Computed values

| Formula | Space group | System | Theory | Heat-carrier mean free path (median) [nm] | Median vg (heat carriers) [km s⁻¹] | Median relaxation time τ of the heat carriers [ps] |
|---|---|---|---|---|---|---|
| Ca3Si2O7 | Ima2 | at 600 K | r²SCAN | 9.7 | 3.5 | 2.7 |
| Gd2WO6 | P212121, no. 19 | absolute temperature 600 K | r²SCAN | 22 | 2.4 | 8.2 |